Simulation summary

alpha-germanium monotelluride [R3m], Ru$_{i}$ | r2SCAN+rVV10 (remark: this charge state isn't settled) | QTAIM charge of the Ru atom with the defect in the +2 charge state: -0.12 e | QTAIM charge of the Ru atom with the defect in the 0 charge state: -0.26 e
B-niobium(V) oxide [C2/c], Ru$_{Nb}$ | r²SCAN | QTAIM charge of the Ru atom with the defect in the +3 charge state: 2.54 e | QTAIM charge of the Ru atom with the defect in the +2 charge state: 2.42 e | QTAIM charge of the Ru atom with the defect in the +1 charge state: 2.32 e | QTAIM charge of the Ru atom with the defect in the 0 charge state: 2.20 e | QTAIM charge of the Ru atom with the defect in the -1 charge state: 1.98 e | QTAIM charge of the Ru atom with the defect in the -2 charge state: 1.77 e
α-quartz GeO2 [P3121], Ru on Ge's site | r²SCAN | QTAIM charge of the Ru atom with the defect in the +3 charge state: 2.32 e | QTAIM charge of the Ru atom with the defect in the +2 charge state: 2.22 e | QTAIM charge of the Ru atom with the defect in the +1 charge state: 2.02 e | QTAIM charge of the Ru atom with the defect in the -1 charge state: 1.53 e | QTAIM charge of the Ru atom with the defect in the -2 charge state: 1.55 e
cadmoselite (cadmium selenide), Ru$_{i}$ | r2SCAN+rVV10 | QTAIM charge of the Ru atom with the defect in the +2 charge state: 0.48 e | QTAIM charge of the Ru atom with the defect in the +1 charge state: 0.45 e | QTAIM charge of the Ru atom with the defect in the 0 charge state: 0.05 e
Ru(0001) carrying one adatom, added Ru atom (originally bonded to 3 Ru) carrying 2 hfac, surface unit cell of 1.57 nm² | r2SCAN+rVV10 | Bader charge of the Ru atom: 1.03 e | Q$_{Bader}$(ligands, total): -3.19 e | outward relaxation of the Ru atom: 0.30 angstrom | smallest bond length linking the ruthenium atom to the surface: 2.53 angstrom | number of remaining Ru–surface bonds: 3
zinc-blende GaAs [F-43m], interstitial Ru | r²SCAN | QTAIM charge of the Ru atom with the defect in the +2 charge state: 0.09 e | QTAIM charge of the Ru atom with the defect in the +1 charge state: 0.01 e | QTAIM charge of the Ru atom with the defect in the 0 charge state: -0.06 e
zinc-blende GeSi, Ru$_{Si}$ | r²SCAN | QTAIM charge of the Ru atom with the defect in the 0 charge state: -0.31 e | QTAIM charge of the Ru atom with the defect in the -1 charge state: -0.36 e
hafnium orthosilicate [I4$_1$/amd], Ru$_{i}$ | r²SCAN | QTAIM charge of the Ru atom with the defect in the +4 charge state: 1.74 e | QTAIM charge of the Ru atom with the defect in the +3 charge state: 1.40 e | QTAIM charge of the Ru atom with the defect in the +2 charge state: 1.02 e | QTAIM charge of the Ru atom with the defect in the +1 charge state: 0.57 e | QTAIM charge of the Ru atom with the defect in the 0 charge state: 0.01 e | QTAIM charge of the Ru atom with the defect in the -2 charge state: -0.96 e